Formula & Space group & Functional & Remark & Formation energy [eV/atom] & expt. \\
\hline
HfTi2N3 & P-3m1 & PET-OMAD-S (machine-learned potential) & - & -1.93 & - \\
BaMoAs2O8 & C2/m & PBEsol & - & -1.79 & - \\
TiWCo4 & P-6m2 & MACE-MPA-0 (machine-learned potential) & - & -0.15 & - \\
RuCo3Al4 & P4/mmm & PBEsol & - & -0.60 & - \\
tetragonal zircon BiVO4 & I41/amd & r2SCAN & doubtful: it includes the strain energy of another functional's geometry & -2.14 & - \\
ScIn3O6 & Pc & r2SCAN & - & -2.32 & - \\
HfTiSi4 & Amm2 & optB88-vdW & doubtful: it includes the strain energy of another functional's geometry & -0.48 & - \\
Hf3Ti5Si8 & Pm & PBE & doubtful: it includes the strain energy of another functional's geometry & -0.79 & - \\
TiPtSSe3 & C2/m & LDA & doubtful: it includes the strain energy of another functional's geometry & -0.77 & - \\
In4GaP5 & Imm2 & PBEsol & - & -0.23 & - \\
chalcopyrite CdSnP2 & I-42d & LDA & - & -0.06 & formation enthalpy -89.8 kJ/mol \\
Ni3Sn2Bi2 & C2/m & LDA & - & -0.01 & - \\